{"compound": "Al3Ni", "space_group": "No. 62", "system": "V_Ni–N_i center", "method": "r2SCAN + defect scattering theory", "remark": "not checked against measurements", "direction-averaged residual resistivity per atomic percent in the dilute limit [μΩ cm per at.%]": 43.3, "Δρ0,a/c in the dilute limit [μΩ cm per at.%]": 47.0, "dilute-limit defect resistivity per at.% for current along b [μΩ cm per at.%]": 34.1, "specific residual resistivity along the c axis (dilute limit) [μΩ cm per at.%]": 48.7}
{"compound": "Al3Ir", "space_group": "No. 194", "system": "V_Ir–O_i center", "method": "LAK + defect scattering theory", "remark": "not checked against measurements; the lattice has imaginary phonons in one or more functionals; a host atom left its site as it relaxed; may depend on the cell's size", "direction-averaged residual resistivity per atomic percent in the dilute limit [μΩ cm per at.%]": 91.2}
{"compound": "ScSi", "space_group": "Cmcm", "system": "interstitial C next to a vacancy of Sc, in a hole beside the vacant site", "method": "r2SCAN + defect scattering theory", "remark": "not checked against measurements; probably only metastable against splitting into two defects", "direction-averaged residual resistivity per atomic percent in the dilute limit [μΩ cm per at.%]": 68.7, "Δρ0,a/c in the dilute limit [μΩ cm per at.%]": 115, "dilute-limit defect resistivity per at.% for current along b [μΩ cm per at.%]": 73.8, "specific residual resistivity along the c axis (dilute limit) [μΩ cm per at.%]": 17.0}